r2SCAN predicts that hexagonal Li$_{2}$CoN in P6/mmm, no. 191 has a density of 3.33 g/cm³, an energy above competing phases of 18 meV/atom and a cohesive energy of 3.51 eV/atom.